First-principles data

Ti5Nb3 in P4/mmm by PBEsol+DMFT → long-time d-shell moment in the paramagnet (maximum over sites) 0.260 Bohr magnetons, instantaneous d-shell moment (maximum over sites) 1.778 Bohr magnetons, quasiparticle mass enhancement 1/Z 1.207
intermetallic BaMg2Cu2 in I4/mmm, +0.75% uniaxial deformation along [001] by PBEsol → lowest zone-center optical phonon frequency (negative if imaginary) 95.84 cm⁻¹
copper indium gallium telluride Cu2InGaTe4 in I-42m by PBEsol (remark: doubtful) → lattice contribution to the thermal conductivity normal to the c axis at 300 K 9.691 W/(m K)
Ru7Rh in Fm-3m by r2SCAN → ρ(300 K) 9.0 uOhm cm